crystal  case  functional  remark  result
bare bixbyite Y2O3(111)  reaction Y* + SiF4(g) → [1 Si in Y's place, with 1 F adsorbed]* + YF3(g) at a top Y atom (originally bonded to 5 O), 1.94 nm² cell  ωB97M-V//r²SCAN+rVV10  not checked against measurements  conversion reaction energy 0.37 eV
In in place of one Al atom 5.5 Å below the Al-terminated γ-TiAl(110) surface  indices of the four-atom cell  BEEF-vdW on rescaled rev-vdW-DF2 geometries  the same calculation in rev-vdW-DF2 missed its lab check on pure metals  reaction energy of In-for-Al substitution by InH3 gas, with 3/2 H2(g) and solid Al as by-products -1.22 eV
one N atom filling a single Ti vacancy 4.7 Å beneath the Si-terminated (111) facet of TiSi2 (C54)  nitrogen atom shifts off its nominal site on relaxing, crystal axes a < b < c  BEEF-vdW on rescaled rev-vdW-DF2 geometries  the same calculation in rev-vdW-DF2 missed its lab check on pure metals; the clean surface is partly reconstructed  reaction energy of N-for-Ti substitution by NH3 gas, with 3/2 H2(g) and solid Ti as by-products 4.57 eV
OH on Ta-ended bare θ-TaN(0001)  molecular adsorption, coverage 1.12 nm⁻²  rev-vdW-DF2  the surface is metastable, as it has a lower form; at best metastable, as a reacted form is lower in r2SCAN+rVV10  shortest interfacial O-Ta bond, adsorbate O to substrate Ta 2.17 Å
low-density non-crystalline InGaZnO4 (mass density 4.75 g/cm³)  O atom (bonded to 1 In, 1 Ga and 2 Zn; 3.85 Å from the defect) at interstitial H (charge +1; as a hydroxyl; nearest metals Ga at 2.4 Å, In at 2.7 Å, Zn at 2.9 Å, In at 2.9 Å and Zn at 3.2 Å)  r²SCAN  not checked against measurements; a learned potential made the glass; without the cell's charged background, about 0.2 eV higher per unit of positive charge; with the core hole its sign may differ  initial-state O 1s core-level binding energy shift relative to the O average in the defect-free film 0.61 eV; initial-state ΔBE(O 1s) vs. the same atom without the defect 0.52 eV
H/Ge(111) at a coverage of one H on every top-layer Ge atom  etch step (*Ge)3GeH + HF(g) + NH3(g) → (*Ge)3GeF + H2(g) + NH3(g) (HF replacing H, with NH3 as the proton's relay), 1.25 nm² supercell  RPBE//r²SCAN+rVV10  r2SCAN+rVV10 missed its lab check on barriers  activation energy Ea with respect to the adsorbed reactant state 1.32 eV; transition-state energy relative to the separated reactants 1.00 eV; reverse barrier from the adsorbed products 1.34 eV
reaction MoF5* + B* → MoF4* + BF* on Mo(110) precovered with 23.2 B per nm²  1.12 nm² surface supercell  harmonic transition-state theory on r²SCAN+rVV10//rev-vdW-DF2  the same calculation in rev-vdW-DF2 missed its lab check on clean surfaces' barriers; an adsorbed state may be short-lived; a ligand has nearly left the adsorbed molecule; the barrier may be too high, as the path starts above the reactants' lowest state; only an estimate, as no saddle converged  300 °C reverse rate constant per site at unit coverages, log10(k/s⁻¹) -13.5
Si(100)-(2×1) with H-Si-Si-H surface dimers (one H per dimer atom)  reaction Si-H* + MoOF4 → Si-(MoOF4·H)*, 1.18 nm² supercell, gas pressure 10 Pa  transition-state theory on rev-vdW-DF2//r²SCAN+rVV10  this method missed its lab check on sticking probabilities; an electron probably moves on adsorption; with estimated vibrations  log10(k/s⁻¹) from the adsorbed state at 250 °C 3.2
reaction SnF2Br2(g) → SnFBr2(g) + F(g)  -  ωB97M-V//ωB97X-D3(BJ)  not checked against measurements  bond dissociation energy at 0 K 4.55 eV
the aqueous conversion of [Ru(NO3)(OH)(H2O)4] (octahedral, singlet, ligand bound by 1 O) to [Ru(NO3)(OH)(H2O)3] (octahedral, singlet, ligand bound by 2 O)  balanced by liquid water; ligand, in any protonation state: nitrate  r²SCAN-D4/SMD//B3LYP-D4 with no outer waters  not checked against measurements  ΔG° at 25 °C -1.1 kJ mol⁻¹
reaction In(OH2)(g) + e⁻ → In⁻(g) + H2O(g)  -  PBE0-D3(BJ)//ωB97X-D3(BJ)  not checked against measurements; an atom's spin-orbit lowering may be too small  thermodynamic threshold energy at 0 K -0.24 eV
reaction Ru(CH2CHCH2)2(cod)* → Ru(CH2CHCH2)(CH2CHCH)(cod)* + H* on Ru(0001)  cod: 1,5-cyclooctadiene  RPBE//rev-vdW-DF2  it probably has a faster way to split; the reactant is unbound in this method, so this means little  activation energy (Ea) relative to the adsorbed reactant state 0.24 eV
2H-WSe2 (monolayer, free-standing), defect: NH_Se  -  HSE  -  stable charge state at midgap Fermi level 0.00 e; sole stable charge state 0.00 e
Pca2_1 ZrO2:Mo with 6.25% Mo and 3.12% charge-compensating vacancies, both on the cation sublattice  σ = 0, Zr29Mo2O64 SQS (one configuration), lowest path found for P reversal of 32 f.u., no constraint on the path  HSE06 on r²SCAN+rVV10 geometries  not checked against measurements  activation barrier for ferroelectric switching 11.8 meV per formula unit
β-Si3N4(0001) with 6.0 OH and 6.0 NH per nm²  band of the Si-O stretch of OH bonded to Si (mixed with the antisymmetric Si-N stretch of NH bonded to two Si; motion of the slab's own bonds; 15 modes per cell), 1.5 nm² cell  r²SCAN+rVV10  -  mean length of the bonds involved in the stretch 1.632 Å; Cartesian interatomic force constant along the bond 26.0 eV/Å²; relative contribution of the named vibration to the band 39 %
fragmentation of PtS into platinum and sulfur atoms in the vapor phase  -  B2GP-PLYP-D3(BJ)//ωB97X-D3(BJ)  not checked against measurements; includes a large, rough spin-orbit shift; a ground state's spin is unsure  bond dissociation energy at 0 K 4.12 eV